When Al2InP3 (space group Imm2, no. 44) (+1.2% biaxial strain parallel to (001)) is calculated with HSE06, the calculated VBM–CBM gap is 2.20 eV. We ran r2SCAN on hexagonal cadmium selenide (+1.6% equibiaxial strain in (11-20), other strain components zero) and found that its calculated VBM–CBM gap is 0.97 eV. In the lab, unstrained CdSe (P63mc) shows a band gap of 1.7 eV (300 K). We ran optB88-vdW on ZnTiO3 (space group P-1) and found that its calculated VBM–CBM gap is 3.08 eV. In the lab, ZnTiO3 (R-3) shows a band gap of 3.06 eV. We ran LDA on AlBNP (space group P3m1) (-0.75% biaxial strain in the (0001) plane) and found that its calculated VBM–CBM gap is 1.26 eV. We ran HSE06 on GaB2N2P (space group I-4m2) and found that its calculated VBM–CBM gap is 1.93 eV. We ran HSE06 on AlCu2Ti3 (space group P4/mmm, no. 123) and found that its calculated VBM–CBM gap is 0.00 eV. When RbMgAgTe2 (space group I-4m2) is calculated with GW (G0W0 from HSE06), the calculated VBM–CBM gap is 2.83 eV. We ran HSE06 on Y2C3N6 (space group C2/m) (-3% biaxial strain in the (001) plane) and found that its calculated VBM–CBM gap is 3.47 eV. When AuScBa2O6 (space group Fm-3m, no. 225) is calculated with HSE06, the calculated VBM–CBM gap is 3.10 eV. We ran HSE06 on LuSb2O4Cl (space group P4/mmm, no. 123) (+1.6% biaxial strain parallel to (100)) and found that its calculated VBM–CBM gap is 1.81 eV. We ran GLLB-SC on rock-salt magnesium selenide (uniaxial [001] strain of +2.4%) and found that its calculated VBM–CBM gap is 3.76 eV. As measured, unstrained MgSe (zinc blende, F-43m) has a band gap of 4.05 eV (300 K). We ran HSE06 on TiIrBi (space group F-43m) (at 2 GPa) and found that its calculated VBM–CBM gap is 1.54 eV.